First-principles data

1. Ba2GaSn6 (space group Fm-3m), 119Sn Mössbauer spectrum: r2SCAN isomer shift against CaSnO3 or SnO2 (Sn) 2.47 mm/s, quadrupole splitting (Sn) -0.27 mm/s, field gradient Vzz (Sn) 3.29 ×10²¹ V/m², field gradient's asymmetry (Sn) 0.00
2. Sc3RuGa3Sn2 (space group P-62m), 119Sn Mössbauer spectrum: r2SCAN isomer shift against CaSnO3 or SnO2 (Sn) 1.78 mm/s, quadrupole splitting (Sn) 0.93 mm/s, field gradient Vzz (Sn) -11.3 ×10²¹ V/m², field gradient's asymmetry (Sn) 0.00
3. BaSn3As3 (space group R-3), 119Sn Mössbauer spectrum: r2SCAN+rVV10 isomer shift against CaSnO3 or SnO2 (Sn) 2.57 mm/s, quadrupole splitting (Sn) 0.53 mm/s, field gradient Vzz (Sn) -5.68 ×10²¹ V/m², field gradient's asymmetry (Sn) 0.92
4. ScAgSn2 (space group P4/mmm), 119Sn Mössbauer spectrum: r2SCAN isomer shift against CaSnO3 or SnO2 (Sn) 2.21 mm/s, quadrupole splitting (Sn) -1.59 mm/s, field gradient Vzz (Sn) 18.3 ×10²¹ V/m², field gradient's asymmetry (Sn) 0.53
5. Sr2PdSn6 (space group P-3m1), 119Sn Mössbauer spectrum: r2SCAN isomer shift against CaSnO3 or SnO2 (Sn) 2.33 mm/s, quadrupole splitting (Sn) 0.84 mm/s, field gradient Vzz (Sn) -9.18 ×10²¹ V/m², field gradient's asymmetry (Sn) 0.83
6. kesterite copper cobalt tin selenide, 119Sn Mössbauer spectrum: r2SCAN isomer shift against CaSnO3 or SnO2 (Sn) 1.98 mm/s, quadrupole splitting (Sn) 0.05 mm/s, field gradient Vzz (Sn) -0.60 ×10²¹ V/m², field gradient's asymmetry (Sn) 0.10
7. Ca2Ir5SnSi2 (space group P4/mbm), 119Sn Mössbauer spectrum: r2SCAN isomer shift against CaSnO3 or SnO2 (Sn) 1.36 mm/s, quadrupole splitting (Sn) -0.70 mm/s, field gradient Vzz (Sn) 8.50 ×10²¹ V/m², field gradient's asymmetry (Sn) 0.00
8. Rh3Sn (space group I4/mmm), 119Sn Mössbauer spectrum: r2SCAN isomer shift against CaSnO3 or SnO2 (Sn) 1.34 mm/s, quadrupole splitting (Sn) 0.16 mm/s, field gradient Vzz (Sn) -1.89 ×10²¹ V/m², field gradient's asymmetry (Sn) 0.00
9. ZrTi5Sn3 (space group P63/mcm), 119Sn Mössbauer spectrum: r2SCAN isomer shift against CaSnO3 or SnO2 (Sn) 1.60 mm/s
10. Sn2AsTe (space group R-3m), 119Sn Mössbauer spectrum: r2SCAN+rVV10 isomer shift against CaSnO3 or SnO2 (Sn) 2.94 mm/s, quadrupole splitting (Sn) -0.11 mm/s, field gradient Vzz (Sn) 1.35 ×10²¹ V/m², field gradient's asymmetry (Sn) 0.00
11. Ti8Sn2C3N3 (space group P-3m1), 119Sn Mössbauer spectrum: r2SCAN isomer shift against CaSnO3 or SnO2 (Sn) 2.00 mm/s, quadrupole splitting (Sn) 2.29 mm/s, field gradient Vzz (Sn) -27.7 ×10²¹ V/m², field gradient's asymmetry (Sn) 0.00
12. Pd9SnBi2 (space group P4/mmm), 119Sn Mössbauer spectrum: r2SCAN isomer shift against CaSnO3 or SnO2 (Sn) 1.66 mm/s, quadrupole splitting (Sn) 0.16 mm/s, field gradient Vzz (Sn) -1.92 ×10²¹ V/m², field gradient's asymmetry (Sn) 0.00
13. Hg2SnF8 (space group C2/m), 119Sn Mössbauer spectrum: r2SCAN isomer shift against CaSnO3 or SnO2 (Sn) -0.29 mm/s, quadrupole splitting (Sn) 0.27 mm/s, field gradient Vzz (Sn) -3.22 ×10²¹ V/m², field gradient's asymmetry (Sn) 0.06
14. CaSnP (space group P4/nmm), 119Sn Mössbauer spectrum: r2SCAN+rVV10 isomer shift against CaSnO3 or SnO2 (Sn) 2.23 mm/s, quadrupole splitting (Sn) 1.20 mm/s, field gradient Vzz (Sn) -14.5 ×10²¹ V/m², field gradient's asymmetry (Sn) 0.00
15. MgPt7Sn2P2 (space group I4/mmm), 119Sn Mössbauer spectrum: r2SCAN isomer shift against CaSnO3 or SnO2 (Sn) 2.08 mm/s, quadrupole splitting (Sn) 0.12 mm/s, field gradient Vzz (Sn) -1.40 ×10²¹ V/m², field gradient's asymmetry (Sn) 0.00
16. Sr2SnBiP (space group P21/m), 119Sn Mössbauer spectrum: r2SCAN+rVV10 isomer shift against CaSnO3 or SnO2 (Sn) 2.17 mm/s, quadrupole splitting (Sn) 1.00 mm/s, field gradient Vzz (Sn) -12.0 ×10²¹ V/m², field gradient's asymmetry (Sn) 0.15